Computed values

WVSeTe3 in P3m1, on the lattice of WMoSeTe3 by optB88-vdW => maximum spin magnetic moment on a single atom 0.974 Bohr magnetons